DFT results

Na2Ca3NpS6 (space group C2/m) by DFT (r2SCAN) -> calculated E_gap 1.5 eV
K3Cr2Br9 (space group P6_3/m) by r2SCAN+U+rVV10 -> calculated E_gap 2.1 eV